initially clean Cu(110) with 2.8 N atoms added per nm², recoil ejection of N from the surface, single trajectory, N bonded to 4 Cu atoms of the slab and 0.02 Å lower than the highest atom, given 5.247 eV of kinetic energy along the outward normal, 0.72 nm² supercell, T = 0 K | r2SCAN molecular dynamics | gain in potential energy (at 110.26 fs) 4.95 eV
H-terminated Si(110) (one H per surface Si) after addition of 2.4 HCl per nm², recoil ejection of H from the surface, outward normal impulse on an outermost hydrogen atom bound to 1 surface silicon atom, recoil energy 4.033 eV, one trajectory in a 1.25 nm² simulation cell at 0 K | r2SCAN molecular dynamics | gain in potential energy (at 2.03 fs) 1.03 eV | gain in potential energy (at 4.58 fs) 2.46 eV | gain in potential energy (at 8.29 fs) 3.23 eV | gain in potential energy (at 13.4 fs) 3.53 eV
rearranged configuration of F- and NH-bearing amorphous Si3N4, one impact of a neutral 25 eV Ne atom, perpendicular incidence, target point 0.1 Å from the highest Si, line 0.69 Å from F lying 0.6 Å above the top and 0.10 Å from Si lying 0.8 Å below the top, substrate at 0 K, depth zero at the host's highest atom and negative above it | r2SCAN molecular dynamics (remark: one trajectory, not a mean; a learned potential made the glass) | gain in potential energy (at 0.8 fs) 0.00 eV | gain in potential energy (at 5 fs) 0.17 eV | gain in potential energy (at 9.3 fs) 2.74 eV | gain in potential energy (at 13.2 fs) 9.66 eV | gain in potential energy (at 15.8 fs) 6.48 eV | gain in potential energy (at 22.7 fs) 3.54 eV
TiN(111), with a full layer of F in the places of the next N, recoil ejection of N from the surface, single trajectory, N bonded to 6 Ti atoms of the slab and 2.45 Å lower than the highest atom, given 17.59 eV of kinetic energy along the outward normal, 0.93 nm² supercell, T = 0 K | r2SCAN molecular dynamics | gain in potential energy (at 37.02 fs) 11.71 eV | gain in potential energy (at 48.81 fs) 12.92 eV | gain in potential energy (at 60.76 fs) 15.01 eV | gain in potential energy (at 77.08 fs) 14.53 eV